PBEsol run on CoW2Ta3 [Cmmm, orthorhombic] finished: net magnetic moment = 0.1 μB per atom
LDA run on Ni2PtFe [P4/mmm, tetragonal] finished: density of states within about 0.2 eV of the Fermi level = 0.932 states/eV per atom, spin polarisation near the Fermi level = -54.70 %, largest spin moment on one atom = 2.833 μB, magnetocrystalline anisotropy (positive for an easy axis) = -0.231 meV/atom, magnetocrystalline anisotropy per volume (positive for an easy axis) = -3.101 MJ/m³, orbital moment of the most magnetic element = 0.105 μB